Calculated properties

self-diffusion of Al along the fcc Al Σ9[1-10](114) STGB | RPBE (remark: the same calculation in r2SCAN missed its lab check) | vacancy migration barrier along [1-10] (Al vacancy) 0.23 eV | vacancy migration barrier along [22-1] (Al vacancy) 0.56 eV | Em(Al_i) along [1-10], self-interstitial 0.00 eV | Em(Al_i) along [22-1], self-interstitial 1.99 eV